Within r2SCAN, Cu interstitial in a-Ta4N5 (inserted into the largest voids, then relaxed, average over sites) (remark: a learned potential made the glass) is found to have a Bader charge of Cu (at the easiest hop's saddle) of 0.35 e, a Bader volume of Cu (at the easiest hop's saddle) of 11.8 Å³, a magnetic moment of Cu (at the easiest hop's saddle) of 0.0 μB and a distance from Cu to its nearest atom (at the easiest hop's saddle) of 1.93 Å. Cu on W's site in W2N (I41/amd) was studied in r2SCAN, where its Bader charge of Cu equals 0.12 e, its magnetic moment of Cu equals 0.0 μB, its relaxation volume equals -0.1 Å³, its shortest Cu-N distance equals 2.27 Å and its shortest Cu-W distance equals 2.62 Å. A surface Cu atom (bonded to 9 Cu, and to Cl of the adsorbate; 0.1 Å above the adsorbate-free surface's top heavy atom; one of 4 alike) beside reacted MoOCl4 (split into Cl3MoO (on Cu) and Cl (on Cu)) on bare Cu(111) (coverage 1.14 per nm²) was studied in r²SCAN on r²SCAN+rVV10 geometries (remark: other products may be lower), where its Bader charge of Cu (ground state) equals 0.11 e, its Bader charge of Cu (with the core hole, counting its charge) equals 0.61 e and its range of the initial-state Cu 2p3/2 shifts over the like atoms (highest less lowest) equals 0.18 eV. Within r2SCAN, vacancy-assisted Cu migration in iridium(IV) oxide (P4_2/mnm) (occupying the Ir lattice site, associated with a missing Ir atom) (remark: a structure wasn't relaxed in its final electronic state) is found to have a Bader charge of Cu (at the transition state) of 1.24 e, a magnetic moment of Cu (at the transition state) of 0.65 μB, a relaxation volume (at the transition state) of 0.4 Å³ and a shortest Cu-O distance (at the transition state) of 1.94 Å. Within r2SCAN, vacancy-assisted Cu migration in scandium trialuminide (Pm-3m) (occupying the Al lattice site, associated with a missing Al atom) is found to have a Bader charge of Cu (in the lowest state) of -0.94 e, a magnetic moment of Cu (in the lowest state) of 0.0 μB, a relaxation volume (in the lowest state) of -4.6 Å³, a shortest Cu-Al distance (in the lowest state) of 2.81 Å and a shortest Cu-Sc distance (in the lowest state) of 2.91 Å. Cu interstitial migration in tungsten monocarbide (P-6m2) was studied in r2SCAN, where its Bader charge of Cu (in the lowest state) equals -0.20 e, its magnetic moment of Cu (in the lowest state) equals 0.0 μB, its relaxation volume (in the lowest state) equals 13.2 Å³, its shortest Cu-C distance (in the lowest state) equals 1.84 Å and its shortest Cu-W distance (in the lowest state) equals 2.33 Å. Within r2SCAN, an extra Cu atom in amorphous La2O3 (charge +1, mean over cells) (remark: a learned potential made the glass) is found to have a Bader charge of Cu (at the transition state of migration) of 0.61 e, a net spin moment (at the transition state of migration) of 0 μB, a distance from Cu to its nearest atom (at the transition state of migration) of 1.92 Å and a strain energy of the glass (at the transition state of migration) of 0.88 eV. Within r2SCAN, vacancy-assisted Cu migration in tantalum disilicide (P6_222) (occupying the Ta lattice site, associated with a missing Ta atom) is found to have a Bader charge of Cu (at the transition state) of -0.05 e, a magnetic moment of Cu (at the transition state) of 0.0 μB, a relaxation volume (at the transition state) of 3.3 Å³, a shortest Cu-Si distance (at the transition state) of 2.42 Å and a shortest Cu-Ta distance (at the transition state) of 2.82 Å. Within r2SCAN, an extra Cu atom in amorphous TaB2 (relaxed from the largest voids, mean over sites) (remark: a learned potential made the glass) is found to have a Bader charge of Cu (at the easiest hop's saddle) of -0.15 e, a Bader volume of Cu (at the easiest hop's saddle) of 11.5 Å³, a magnetic moment of Cu (at the easiest hop's saddle) of 0.0 μB and a distance from Cu to its nearest atom (at the easiest hop's saddle) of 1.97 Å. Cu single atom + V_Se(top) in free-standing 1T-PtSe2 monolayer (adsorbed from above) was studied in r²SCAN+rVV10, where its Bader charge of Cu equals 0.39 e, its Hirshfeld moment of Cu equals 0.14 μB, its net spin moment equals 1 μB and its shortest Cu-Pt distance equals 2.45 Å. Vacancy-assisted Cu migration in Ti2AlN (P6_3/mmc) (occupying the Al lattice site, associated with a missing Al atom) was studied in r2SCAN, where its Bader charge of Cu (in the lowest state) equals -1.20 e, its magnetic moment of Cu (in the lowest state) equals 0.0 μB, its relaxation volume (in the lowest state) equals -1.0 Å³, its shortest Cu-Ti distance (in the lowest state) equals 2.82 Å and its shortest Cu-Al distance (in the lowest state) equals 2.88 Å. Cleavage through a sheet of Cu on Co sites in the (0001) plane of Co (P63/mmc) (4.78 Cu per nm² or 1 per 4 primitive cells of the plane, neutral cell, cut between atomic planes 1.98 Å apart, with Cu in the crystal before cleaving) was studied in PBEsol, where its Bader charge of Cu equals -0.11 e, its shortest Cu-Co distance equals 2.461 Å, its magnetic moment of Cu equals 0.12 μB and its expansion normal to the sheet equals 0.05 Å. A Cu-on-W substitution in tungsten silicide (I4/mmm) was studied in r2SCAN, where its Bader charge of Cu equals 0.07 e, its magnetic moment of Cu equals 0.0 μB, its relaxation volume equals 0.5 Å³, its shortest Cu-Si distance equals 2.60 Å and its shortest Cu-W distance equals 3.20 Å. Cu interstitial migration in Ti2CN (I4_1/amd) (atomically ordered alloy) was studied in r2SCAN, where its Bader charge of Cu (at the transition state) equals 0.26 e, its magnetic moment of Cu (at the transition state) equals 0.0 μB, its relaxation volume (at the transition state) equals 18.6 Å³, its shortest Cu-N distance (at the transition state) equals 1.76 Å, its shortest Cu-C distance (at the transition state) equals 1.82 Å and its shortest Cu-Ti distance (at the transition state) equals 2.04 Å. Within r2SCAN, Cu interstitial in a-Zr41Si11N48 (inserted into the largest voids, then relaxed, average over sites) (remark: a learned potential made the glass) is found to have a Bader charge of Cu (at the easiest hop's saddle) of 0.06 e, a Bader volume of Cu (at the easiest hop's saddle) of 15.1 Å³, a magnetic moment of Cu (at the easiest hop's saddle) of 0.0 μB and a distance from Cu to its nearest atom (at the easiest hop's saddle) of 1.98 Å. Cu-for-Ta substitution in amorphous Ni50Ta50 (averaged over sites) was studied in r2SCAN (remark: a learned potential made the glass), where its Bader charge of Cu equals -0.45 e, its Bader volume of Cu equals 13.4 Å³, its magnetic moment of Cu equals 0.0 μB and its distance from Cu to its nearest atom equals 2.42 Å.